First-principles data

Task: estimate the LDA result for Ga substituting for Pb (site 4 of 4) in Pb4Sn2S3Se3 (P1) (1 in 8) (remark: doubtful: it includes the strain energy of another functional's geometry).
Answer: ΔE_sub 0.63 eV

Q: What does LDA give for a silicon atom occupying an arsenic lattice site (SiAs) in Ga₃Al₃As₂Sb₄ (Pmm2, orthorhombic) (1 of 8 replaced) (remark: doubtful: it includes the strain energy of another functional's geometry)?
A: The ΔE_sub is 1.12 eV.

Task: estimate the optPBE-vdW result for a gold atom occupying a nickel lattice site (AuNi) (13-fold site) in Fe₃Co₄Pt₃Ni₂ (Pm, monoclinic) (1 of 6 replaced) (remark: doubtful: it includes the strain energy of another functional's geometry).
Answer: ΔE_sub 0.60 eV

Q: What does GGA-PBEsol give for a cadmium atom occupying a bismuth lattice site (CdBi) (site 2 of 2) in CaBi₂ZrO₆ (R3, rhombohedral) (1 of 8 replaced)?
A: The ΔE_sub is 1.65 eV.

Q: What does BEEF-vdW give for a cadmium atom occupying an indium lattice site (CdIn) in InSiTe₃ (P-31m, trigonal) (1 of 6 replaced)?
A: The ΔE_sub is 0.47 eV.

Q: What does optB88-vdW give for a barium atom occupying a strontium lattice site (BaSr) in ordered Sr₀.₅Ca₀.₅AuSn (P-3m1, trigonal) (1 of 6 replaced) (remark: doubtful: it includes the strain energy of another functional's geometry)?
A: The ΔE_sub is 0.01 eV.

Task: estimate the SCAN+rVV10 result for a selenium atom occupying an oxygen lattice site (SeO) in wurtzite ZnO (P6₃mc, hexagonal) (1 of 24 replaced) (remark: doubtful: it includes the strain energy of another functional's geometry).
Answer: ΔE_sub 3.01 eV

Q: What does SevenNet-0 (machine-learned potential) give for a silver atom occupying a scandium lattice site (AgSc) in monoclinic wolframite ScNbO₄ (1 of 4 replaced)?
A: The ΔE_sub is 10.40 eV.

Q: What does rMS-RPBEl give for a selenium atom occupying a bromine lattice site (SeBr) in ThBrCl (P2₁/m, monoclinic) (1 of 8 replaced) (remark: doubtful: it includes the strain energy of another functional's geometry)?
A: The ΔE_sub is 0.30 eV.

Q: What does HSE give for an indium atom occupying a tantalum lattice site (InTa) (7-fold site) in Ta₃B₄ (Immm, orthorhombic) (1 of 15 replaced) (remark: doubtful: it includes the strain energy of another functional's geometry)?
A: The ΔE_sub is 4.70 eV.

Task: estimate the OFR2 result for an yttrium atom occupying a calcium lattice site (YCa) (next to 4 Ca and 12 Pd) in ordered Ba₀.₂₅Ca₀.₇₅Pd₂ (P3m1, trigonal) (1 of 9 replaced) (remark: doubtful: it includes the strain energy of another functional's geometry).
Answer: ΔE_sub -0.39 eV

Q: What does PET-OMat-S (machine-learned potential) give for Rh substituting for Ta in α-Ta2C (P-3m1) (1 in 18)?
A: The ΔE_sub is 1.35 eV.